We ran CCSD(T)//ωB97X-D3(BJ) on gas-phase CH4 activation by Pt(CH3)2 through oxidative addition to yield PtH(CH3)3 (remark: the same calculation in ωB97M-V missed its lab check on transition metals' reaction enthalpies; a species has a lower, rearranged form) and found that its ΔH of reaction at 298 K is 82.9 kJ/mol.